{"compound": "ordered Bi₂Te₂.₅S₀.₅", "space_group": "Cm", "method": "r2SCAN+D4", "D_calc [g/cc]": 7.35, "formation energy with respect to competing phases [meV per atom]": 28}
{"compound": "Rb₂LiMoCl₆", "space_group": "Fm3̄m", "method": "r2SCAN+U+rVV10", "K_0 [GPa]": 30}
{"compound": "NbRe(111) surface", "space_group": "Cmmm", "method": "r2SCAN meta-GGA", "surface energy γ [J/m2]": 2.95}
{"compound": "Y4O4S3", "space_group": "Amm2", "method": "r2SCAN meta-GGA", "volume per atom [Å³/atom]": 16.9}
{"compound": "fcc calcium(311) surface", "method": "r2SCAN+rVV10", "E_vac − E_F [eV]": 2.85, "lab value": "Ca (Fm-3m): work function = 2.9 eV (photoelectric, photocathode table)"}
{"compound": "ZrPdSn", "space_group": "F-43m", "system": "neutral Zr vacancy, Zr-rich", "method": "r2SCAN meta-GGA", "ΔE_f [eV]": 4.75}
{"compound": "CdAu₂GeTeSe₃(010) surface", "space_group": "Cm", "method": "r2SCAN meta-GGA", "remark": "on (010), next to Au", "dissociative adsorption barrier of gas-phase H₂ (r2SCAN) [eV]": 0.68, "r2SCAN transition-state energy for H₂ dissociation [eV]": 0.68, "DFT-r2SCAN energy of side-by-side H₂ dissociation products [eV]": 0.40}
{"compound": "Bi3SbTe6", "space_group": "R-3m", "method": "r2SCAN+rVV10", "D_calc [g/cc]": 7.29, "formation energy with respect to competing phases [meV per atom]": -2, "energy of cohesion [eV atom⁻¹]": 2.78}
{"compound": "LaIn₃(111) surface", "space_group": "Pm3̄m", "method": "r2SCAN meta-GGA", "E_vac − E_F [eV]": 3.63}
{"compound": "Ni₂HTeO₆", "space_group": "P1", "method": "r2SCAN meta-GGA", "K_0 [GPa]": 114}
{"compound": "Ta8Os", "space_group": "R-3", "method": "r2SCAN meta-GGA", "G-modulus [GPa]": 72, "E [GPa]": 194}
{"compound": "YSeCl", "space_group": "Pmmn", "method": "r2SCAN meta-GGA", "D_calc [g/cc]": 3.78, "formation energy with respect to competing phases [meV per atom]": -1, "energy of cohesion [eV atom⁻¹]": 5.04}